Calculated properties

Crystal, Functional, Dopant ionisation energy [meV], Root-mean-square radius √⟨r²⟩ [nm], Freezeout temperature [K]
"GaP:Mg ([Mg] = 4×10¹⁴ cm⁻³, ε = +0.43%)", VASP (r2SCAN), 46.3, 2.44, 74.4